DFT results

Calculations on an N atom (in C9H17HfN2; bonded to 2 C and Hf) of reacted HfCp(NMe2)3 (split into C9H17HfN2 (on Mo and O) and C2H6N (on Mo)) on Mo(110) with half a monolayer of O adsorbed at three-fold hollows in a (2×1) pattern (coverage 0.89 per nm²) with RPBE ΔSCF on r2SCAN+rVV10 geometries (remark: not checked against measurements; other products may be lower; the hole is probably overscreened in this small cell) yield a core-level N 1s binding-energy shift (relative to N bonded to 2 C and Hf in gaseous HfCp(NMe2)3, a mean over 3 such atoms, after adding the adsorbate-free surface's work function) of 0.04 eV.
With harmonic transition-state theory on rev-vdW-DF2, we obtain for the reaction Al(CH3)(Cp)* → Al(CH3)* + (Cp)* on Al-terminated D023-ZrAl3(110) (remark: this method missed its lab check on barriers; no saddle, as the path falls straight to the products) a lg(k_rev/s⁻¹) at 300 °C, site-normalised, unit coverages of 10.1.
With r2SCAN on HSE06 geometries, we obtain for a Ni_i-Se_Si pair in silicon-I (charge +1, spin 1/2, about Cs symmetry, nucleus: Se with 1 Ni at 2.43 Å and 4 Si at 2.46 to 2.68 Å, part of the defect, 2.49 Å from the atom with the most spin) (remark: probably depends on the cell's size) a Voronoi spin population of the atom of 0.043 electrons.
With r2SCAN+rVV10, we obtain for a gain peak (mostly the O-H stretch of hydrogen-bonded OH bonded to two Al; the lower in wavenumber of 2 such) in the infrared difference spectrum (after less before, reacting groups only, field normal to the surface, 20 cm-1 line width) of the step O-H* + Si(nPr)Cl3 → O-Si(nPr)Cl2* + HCl on hydroxyl-covered (0001) face of alpha-Al2O3 with 15.3 bridged OH groups/nm² (1.4 nm² cell) (remark: not checked against measurements; the product may have lower forms) an IR intensity gained per cell (single-line equivalent at equal height) of 88 km/mol.